Crystal & Symmetry & Case & Functional & Remark & Result \\
\hline
TaPt$_2$Si$_3$ & Pmc2$_1$ & - & MACE-MPA-0 (machine-learned potential) & - & VRH shear modulus G 89.40 GPa; Hill Young's modulus E$_H$ 232.2 GPa; ν$_{VRH}$ 0.299; longitudinal sound speed in the polycrystalline material 5.134 km/s; polycrystalline shear wave velocity 2.750 km/s; Debye temperature from elastic wave velocities 368.0 K \\
Zr$_2$AuAg & I4/mmm & - & DFT (PBEsol) & - & enthalpy of formation -0.3 eV per atom \\
(110) Zr$_4$FeCu$_3$ surface & P4/mmm & 9.0 Å film & r2SCAN meta-GGA & - & N(E) within ~0.2 eV of E$_F$ 0.774 states/eV per atom; spin polarisation of the electronic states near the Fermi level -9.34 %; max. atomic spin moment m$_s$ 2.091 μ_B \\
(001) Zr$_2$N surface & I4$_1$/amd & 4.8 Å film & r²SCAN+SOC & - & N(E) within ~0.2 eV of E$_F$ 0.613 states/eV per atom \\
Ir$_6$CrTi & P-6m2 & neutral Cr-on-Ir antisite defect ($\mathrm{Cr_{Ir}}$) (site 2 of 2), 24-atom supercell, referenced to the pure elements & r2SCAN meta-GGA & doubtful: the cells may be in different spin or electronic states, so their differences needn't come from the stated change & E$_f$ 0.2 eV \\
K4Cu2SbBi & Amm2 & Se substituting for Sb, 1 in 4 & HSE06 hybrid DFT & doubtful: the k-mesh, or the interpolation on it, may be too coarse & calculated largest spacing between adjacent energy levels near the Fermi level 0.670 eV; M$_{tot}$ per cell 1 μ_B; max. atomic spin moment m$_s$ 0.053 μ_B \\
Ba$_6$NO$_3$F$_2$ & C2/m & neutral O vacancy (site 1 of 2), 36-atom cell & HSE06 hybrid DFT & - & N(E) within ~0.4 eV of E$_F$ 0.211 states/eV per atom \\
(010) CaMg$_2$Cu$_2$ surface & C2/m & 8.1 Å film & rev-vdW-DF2 & - & N(E) within ~0.2 eV of E$_F$ 0.519 states/eV per atom \\